Calculated properties

At the GGA-PBEsol level, CaMgZn4As4 (space group P2/m) (-3.6% biaxial strain in the (001) plane) shows an a of 6.554 Å, a lattice parameter b of 3.938 Å, a unit cell dimension c of 7.220 Å, a crystallographic density Dx of 5.575 g cm⁻³, a mean nearest-neighbour distance of 2.539 Å and a shortest Zn–neighbor distance in the first coordination shell of 2.448 Å.